Compound & Space group & System & Functional & Remark & Result \\
\hline
amorphous In-Ga-Zn oxide (In:Ga:Zn = 10:1:1) & - & In atom (bonded to 5 O at 2.03 to 2.22 Å), defect-free, quenched sample 5 & HSE06 on r2SCAN geometries & such values missed their lab check, which had only other elements; a learned potential made the glass & ¹¹⁵In quadrupolar coupling constant C_Q 211 MHz \\
amorphous InGaZnO$_{4}$ surface with 6.9 OH groups per nm² & - & band of the C-C stretch of CH3 bonded to C (mixed with the skeletal bend at SiH2 bonded to N and O; bend of OH bonded to Ga and In; the 3rd highest in wavenumber of 3 such; one mode per cell) at the reacting site before the step O-H* + O-SiH2(NHtBu)* → (O)2SiH2* + tBuNH2 (earlier: SiH2(NHtBu)2 binds at O-H and loses NHtBu as tBuNH2), simulation cell of 1.2 nm² & DFT-PBEsol & such values missed their lab check in r2SCAN+rVV10; one small patch, and a learned potential made the glass & harmonic frequency 745 cm⁻¹ \\
N_O substitutional defect near the Al$_{2}$O$_{3}$/Al$_{0.25}$Ga$_{0.75}$N(0001) interface & - & a-Al$_{2}$O$_{3}$/Al$_{0.25}$Ga$_{0.75}$N(000$\bar{1}$) N-face, interface 2, 1.1 Å into the a-Al$_{2}$O$_{3}$, site bonded to 3 Al & TASK & one site in one model; the same calculation in HSE06 missed its lab check & ε(+1/0) − E$_{VBM}$, Al$_{0.25}$Ga$_{0.75}$N 0.12 eV; ε(0/-1) − E$_{VBM}$, Al$_{0.25}$Ga$_{0.75}$N 1.59 eV \\
cubic NiSi$_{2}$ & Fm$\bar{3}$m, No. 225 & interstitial chromium & DFT-r2SCAN & - & partial charge on chromium from Bader analysis 0.42 e; magnetic moment on the Cr atom 0 μ_B; defect relaxation volume 5.4 Å3; minimum Cr-Si distance 2.42 Å; minimum Cr-Ni distance 2.72 Å \\
pristine molybdenum (110) surface & - & one impact of a neutral 50 eV Ar atom, impacting along the normal, in-plane distances 0.87 Å from the uppermost Mo and 0.84 Å from an Mo 2.1 Å below the top, at 0 K & r2SCAN molecular dynamics & not checked against measurements; one trajectory, not a mean & number of original slab bonds still broken between the remaining atoms after relaxation 12; number of new slab bonds among the atoms that stay, after relaxing 6 \\
amorphous oxide of In and Ga in the atomic ratio 1:1 & - & O atom (bonded to 2 In and 2 Ga; to 1 In and 2 Ga without the defect; 3.18 Å from the defect) at an O vacancy (charge 0; the missing O was bonded to 3 In and 1 Ga; nearest metals Ga at 1.6 Å, In at 2.1 Å, In at 2.6 Å, In at 2.6 Å and Ga at 3.6 Å) & DFT-r2SCAN & not checked against measurements; a learned potential made the glass; with the core hole its sign may differ & initial-state contribution to the O 1s binding energy shift from the average over O atoms in the defect-free film 0.53 eV; initial-state chemical shift of the O 1s XPS binding energy from the same atom's defect-free value -0.12 eV \\
hydrolysis of the Ge-Ge bond in Ge(GeH$_{3}$)(OH)$_{2}$-GeH$_{3}$ (a cluster model of germanium) in aqueous solution & - & pure water, 2 explicit water molecules added, direct reaction, no adduct formed & PBE0-D3(BJ)/SMD//B3LYP-D4 & this method missed its lab check & G$_{rel}$ of the reactant complex (RC) at 25 °C, with the infinitely separated reactants set to zero 9.4 kJ/mol; Gibbs free energy of TS1 (Ge–O formation, Ge–Ge cleavage and H transfer) relative to the separated reactants at 25 °C 141.3 kJ/mol; ΔG(INT) relative to isolated reactants (bond cleaved, new group on central atom, T = 25 °C) 126.9 kJ/mol; free energy of the product complex with respect to the isolated reactants at 25 °C 13.1 kJ/mol \\
rutile GeO$_{2}$ & - & palladium-for-germanium substitution & DD-RSH-CAM & a further charge may be stable & minimum stable charge state -2 e \\
orthorhombic TiSi$_{2}$ & Fddd, No. 70 & vacancy-mediated yttrium diffusion, Ti-site substitutional–vacancy pair, vacancy also on the Ti site, a shortest and c longest axis & optB86b-vdW on r2SCAN geometries & not checked against measurements; an upper bound; activation energies built on it missed their lab check & energy barrier for migration parallel to [10$\bar{1}$] 3.63 eV; upper bound on the migration barrier for three-dimensional diffusion 3.68 eV; energy of the highest solute–vacancy exchange transition state above the lowest-energy solute–vacancy pair 3.26 eV \\
aqueous Si–N cleavage in a silicon nitride cluster model (ring Si(NH$_{2}$)$_{2}$NH(SiH$_{2}$NH)$_{3}$, site Si(NH$_{2}$)$_{2}$-NH, etching species HF$_{2}$⁻) & - & 3 extra explicit H2O, [etchant] = 1 M, associative pathway & LC-ωPBE-D3(BJ)/SMD//B3LYP-D4 & this method missed its lab check & free energy of the product complex with respect to the isolated reactants at 25 °C -45.5 kJ/mol \\
amorphous InGaZnO_x (In/Ga/Zn molar ratio 2/3/1) & - & In atom (bonded to 6 O; 3.44 Å from the defect) at an O vacancy with one H 5.5 Å away (charge +1; as H on metal; the missing O was bonded to 1 In and 2 Ga; the metals nearest to the vacant site are Ga at 1.8 Å, Ga at 2.1 Å, In at 2.3 Å, Ga at 2.8 Å and Ga at 3.3 Å) & DFT-r2SCAN & not checked against measurements; a learned potential made the glass; without the cell's charged background, about 0.2 eV higher per unit of positive charge; with the core hole its sign may differ & initial-state contribution to the In 1s binding energy shift from the average over In atoms in the defect-free film -0.25 eV; initial-state chemical shift of the In 1s XPS binding energy from the same atom's defect-free value -0.02 eV \\
O vacancy near the SiO$_{2}$/Al$_{0.25}$Ga$_{0.75}$N interface, polar faces of Al$_{0.25}$Ga$_{0.75}$N & - & 1.0 Å deep in a-SiO$_{2}$ beyond interface no. 1 (metal-polar Al$_{0.25}$Ga$_{0.75}$N(0001)) & DFT-HSE06 & one site in one model; one charge is only metastable; this method missed its lab check & ε(0/-2) − E$_{VBM}$, Al$_{0.25}$Ga$_{0.75}$N 3.97 eV \\
gas-phase reaction SiH2I2 + (CH3)2NNH2 → SiH2INHN(CH3)2 + HI & - & - & PW6B95-D3(BJ)//ωB97X-D3(BJ) & - & enthalpy of reaction at 298 K 11.8 kJ/mol \\
the gas-phase dissociation As(NEtMe)2(OH) → As(NEtMe)(OH) + NEtMe & - & - & PBE0-D3(BJ)//ωB97X-D3(BJ) & not checked against measurements & energy required to break the bond at T = 0 K 2.43 eV \\
second transition state in the aqueous cleavage of the Si-O bond of SiF2-O in the ring SiF2O(SiH2O) (a cluster model of strained SiO2) by HF with H3O⁺ & - & 3 further explicit waters, etchant at 1 mol/L, its parts already together, associative path; at this point: Si-O breaks and H transfer & B3LYP-D4/C-PCM & - & r(Si–O_leaving) 2.048 Å; magnitude of the imaginary wavenumber 244 cm⁻¹ \\
Ga$_{2}$O$_{3}$ with an amorphous structure & - & Ga atom (bonded to 4 O; 2.92 Å from the defect) at interstitial H (charge -1; as H on metal; nearest metals Ga at 1.5 Å, Ga at 2.2 Å, Ga at 2.7 Å, Ga at 2.8 Å and Ga at 2.9 Å) & DFT-r2SCAN & not checked against measurements; a learned potential made the glass; usually not the lowest form at this charge; without the cell's charged background, about 0.2 eV higher per unit of positive charge; with the core hole its sign may differ & initial-state contribution to the Ga 1s binding energy shift from the average over Ga atoms in the defect-free film 0.34 eV; initial-state chemical shift of the Ga 1s XPS binding energy from the same atom's defect-free value 0.32 eV \\
monoclinic HfO2 & P21/c & La on Hf's site next to interstitial Cu, net spin 1 μB at charge -1 and 0 μB at charge -2 & DFT-r2SCAN & one charge is never the lowest (negative U); this method missed its lab check & charge-state transition level (-1/-2) referenced to the VBM 3.98 eV; charge-state transition level (-1/-2) under the CBM 0.60 eV \\
wurtzite AlN with Fe on 25% of the cation sites & - & stress-free, one quasi-random Al36Fe12N48 cell & r2SCAN+rVV10 & an electronic state is unsure & crystal volume per cation-sublattice site 21.44 Å3; axial ratio 1.600; mean wurtzite internal parameter u 0.3819; total spin magnetic moment per cell, from a ferromagnetic starting configuration 60 μ_B \\
antipolar orthorhombic (Pbca) ZrO2 with Sc on 12.5% of the cation sites and Mo on 6.25% of the cation sites & - & stress-free, one quasi-random Zr26Sc4Mo2O64 cell & DFT-PBEsol & not checked against measurements & min(a$_{pc}$, b$_{pc}$, c$_{pc}$) 5.005 Å; length of the middle pseudocubic axis 5.055 Å; longest pseudocubic lattice parameter 5.230 Å \\
the aqueous oxidation of the Ge-Si bond of GeH(SiH3)(OH)-SiH3 (a cluster model of SiGe) by H2SO5 & - & 3 further explicit waters, etchant at 1 mol/L, its parts already together, an alternative to the lowest path found, multistep oxidation & ωB97M-V/C-PCM//B3LYP-D4 & this method missed its lab check; ωB97M-V's barriers for Ge and SiGe are far above those from measured etch rates & overall free-energy barrier ΔG‡ (25 °C, largest climb from the reactants or any earlier minimum) 92.1 kJ/mol \\
CpHf(N(CH$_{3}$)$_{2}$)3 on Hf/N-terminated HfN(100) & - & - & detailed balance with unit sticking on optB88-vdW//rev-vdW-DF2 & the same calculation in rev-vdW-DF2 missed its lab check on binding energies; some starts fell apart, so it may be short-lived & common logarithm of the desorption rate coefficient k$_{des}$ in s⁻¹ at 200 °C -4.7; common logarithm of the desorption rate coefficient k$_{des}$ in s⁻¹ at 300 °C 0.0; common logarithm of the desorption rate coefficient k$_{des}$ in s⁻¹ at 400 °C 3.3 \\
amorphous InGaZnO_x (In/Ga/Zn molar ratio 2/1/3) & - & O atom (bonded to 1 In, 1 Ga and 2 Zn; 3.24 Å from the defect) at an O vacancy (charge 0; the missing O was bonded to 2 In and 1 Zn; nearest metals In at 1.7 Å, In at 2.2 Å, Zn at 2.4 Å, In at 3.0 Å and In at 3.1 Å) & DFT-r2SCAN & such values missed their lab check; a learned potential made the glass; the sign means little, as η is near 1 & NQCC C_Q for ¹⁷O -2.05 MHz; asymmetry parameter η of the electric field gradient tensor 0.96 \\
diamond cubic Si & Fd$\bar{3}$m, No. 227 & gold-lithium pair (Au$_\text{Si}$–Li$_\text{i}$), charge +1, spin 3/2, about C3v symmetry, nucleus: Si with 4 Si at 2.36 Å, 5.96 Å from the atom with the most spin, mean of 6 alike & DD-PBE0 on HSE06 geometries & the ground state is unsure & site spin magnetisation (Voronoi-cell integration) 0.033 electrons \\
polar o-phase (Pca21) ZrO$_{2}$ (111) layer between two grounded Au (111) contacts & - & film: 6 cation layers, single domain, electrodes: FCC Au strained to film, interfaces: abrupt, polarization reference: cubic fluorite & r2SCAN+rVV10 & not checked against measurements; the electrode is strained by up to 6.8%; an electrode reconstructed & out-of-plane polarization ratio P$_{mid}$-film/P$_{bulk}$ 89 % \\